Simulation summary

Compound & System & Functional & Remark & Energy relative to the polar form [meV per 4-atom cell] \\
\hline
single layer of SnS-type GeS & at +4% strain along the zigzag axis with the other axis held, in a form with the polar displacement turned along the zigzag axis, on the polar form's lattice & DFT-PBEsol & not checked against measurements & 58.32 \\